Simulation summary

| Formula | Space group | Functional | Remark | Excess enthalpy over a mechanical mixture of P6/mmm YNi5 and P6/mmm YCo5 [meV per atom] |
|---|---|---|---|---|
| YCo3Ni2 | Cmmm | MACE-MPA-0 (machine-learned potential) | doubtful: the cell and its end members may not have kept one structure | 36.17 |
| YCoNi4 | Cmmm, no. 65 | revPBE | doubtful: it includes the strain energy of another functional's geometry | 8.760 |